Simulation summary

The reaction Mo(CO)6 → Mo(CO)5* + CO* at a full inhibitor layer of trimethoxy(propyl)silane (bound by Si(nPr)(OMe)3 → SiC5H13O2* + CH2O* + ½ H2; 2.0 per nm²) on bare molybdenum(110) (A = 1.54 nm² per cell) was studied in rev-vdW-DF2//r²SCAN+rVV10 (remark: not checked against measurements; other bonds change too; the inhibitors move aside, over an unknown barrier), where its energy change of reaction from isolated reactants to adsorbed products equals -2.11 eV.
Within RPBE//rev-vdW-DF2, the reaction Rh(hfac)(CO)2(g) + 2 CH3OH(g) → Rh(s) + 3/2 C2H2(g) + 6 CO(g) + 6 HF(g) (hfac: hexafluoroacetylacetonate) (remark: this method missed its lab check, putting depositions too far uphill) is found to have an electronic energy change of the reaction, ΔE of 5.00 eV, a free energy of reaction, ΔG<sub>r</sub>, at 200 °C and a partial pressure of 1 bar for each gas of -3.39 eV, a free energy of reaction, ΔG<sub>r</sub>, at 300 °C and a partial pressure of 1 bar for each gas of -4.97 eV and a free energy of reaction, ΔG<sub>r</sub>, at 400 °C and a partial pressure of 1 bar for each gas of -6.54 eV.
Within r²SCAN+rVV10, a substrate-free Hf<sub>0.5</sub>Zr<sub>0.5</sub>O<sub>2</sub> film 6 cation layers thick, cut parallel to the (100) plane of the antipolar Pbca crystal (orientation given for a 10.0 Å × 5.2 Å × 5.1 Å cell, alternating hafnium and zirconium planes, biaxial strain ε = +3%, bare surfaces) (remark: not checked against measurements; the k-mesh can miss a band edge) is found to have an energy from the valence band maximum to the vacuum level (average of both surfaces) of 7.42 eV, an electron affinity χ (two-surface average) of 3.51 eV and a theoretical bandgap energy (counting any surface states) of 3.91 eV.
Within DFT (r2SCAN), lithium tantalate (R3c) (LiNbO<sub>3</sub>-type, (0001)[-1100] shear, other stress components relaxed) is found to have a true shear stress at a shear strain of 1.4% of 1.41 GPa, a true shear stress at a shear strain of 3.5% of 3.60 GPa, a true shear stress at a shear strain of 7% of 7.19 GPa, a true shear stress at a shear strain of 10.5% of 10.3 GPa and a true shear stress at a shear strain of 14% of 12.8 GPa.
A surface Si atom (bonded to 2 Co and 2 Si, and to C of the adsorbate; level with the adsorbate-free surface's top heavy atom; one of 2 alike) beside intact adsorbed CF on CoSi<sub>2</sub>(111) (bare, Si-Co-Si termination) (surface coverage 0.91 nm⁻²) was studied in PBEsol ΔSCF on r²SCAN+rVV10 geometries (remark: its lab check passed, but had no case like this; at best metastable, as a reacted form is lower; a bond of the surface opens), where its Si 2p3/2 core-level binding energy (CLBE, Fermi-level reference, aligned to one measured peak) equals 99.23 eV and its binding energy offset of the silicon 2p3/2 photoemission peak from the substrate's own peak equals -0.35 eV.
Ru(CH3C(CH2)C(CH2)CH2) adsorbed on Al-terminated RuAl(100) was studied in optB88-vdW//rev-vdW-DF2 (remark: the same calculation in rev-vdW-DF2 missed its lab check), where its energy of formation from Ru(s), CH<sub>4</sub>(g) and H<sub>2</sub>(g) equals 5.02 eV.
Within ωB97M-V without VV10//ωB97X-D3(BJ), gaseous MoOClI (name: chloroiodooxomolybdenum) (remark: not checked against measurements) is found to have a static isotropic electronic polarizability α<sub>iso</sub> of 13.6 Å3.
L10 TiGa (P4/mmm) (r2SCAN structure) was studied in r²SCAN + spin-orbit coupling, where its ballistic-limit conductance per cross-sectional area, current crossing the (001) plane equals 0.612 ×10¹⁵ S/m², its ballistic-limit conductance per cross-sectional area, current crossing the (100) plane equals 0.763 ×10¹⁵ S/m², its ballistic-limit conductance per cross-sectional area, current crossing the (110) plane equals 0.830 ×10¹⁵ S/m², its ballistic-limit conductance per cross-sectional area, current crossing the (101) plane equals 0.745 ×10¹⁵ S/m² and its ballistic-limit conductance per cross-sectional area, current crossing the (111) plane equals 0.815 ×10¹⁵ S/m².